DFT results

We ran PBEsol on the band of the bend of OH bonded to Si (mixed with the Si-O stretch of OH bonded to Si; motion of the slab's own bonds; one mode per cell) at the reacting site before the step O-H* + Hf(MeCp)2Me(OMe) → O-Hf(MeCp)Me(OMe)* + MeCpH on α-cristobalite SiO2(101) with a single-silanol density of 4.9 nm⁻² (lateral cell size 1.6 nm²) (remark: such values missed their lab check in r2SCAN+rVV10) and found that its harmonic wavenumber is 991 1/cm.